Calculated properties

osmium monosilicide (No. 221), free-standing 0.87 nm diameter [111] nanowire, periodic Os12Si12 cell of 24 atoms, competing spin-polarized solution, site moments reaching 0.1 μ_B and adding up to 0.96 μ_B per cell
functional: DFT (r2SCAN)
remark: not checked against measurements; another spin state competes
ballistic Landauer conductance normalised to wire cross-sectional area (axial current, 300 K): 0.894 ×10¹⁵ S/m²

HfN (Fm-3m), free-standing 1.28 nm diameter [110] nanowire, 36 atoms per repeat, as Hf18N18, in a competing spin state with moments of up to 0.26 μB that sum to 0.33 μB
functional: RPBE on rescaled r²SCAN geometries
remark: not checked against measurements; another spin state competes
ballistic Landauer conductance normalised to wire cross-sectional area (axial current, 300 K): 0.406 ×10¹⁵ S/m²

tantalum disilicide (No. 180), free-standing 0.58 nm diameter [10-10] nanowire, periodic Ta5Si10 cell of 15 atoms, competing spin-polarized solution, site moments reaching 0.04 μ_B and adding up to 0.18 μ_B per cell
functional: DFT (r2SCAN)
remark: not checked against measurements; partly reconstructed from the ideal cut; another spin state competes
ballistic Landauer conductance normalised to wire cross-sectional area (axial current, 300 K): 0.483 ×10¹⁵ S/m²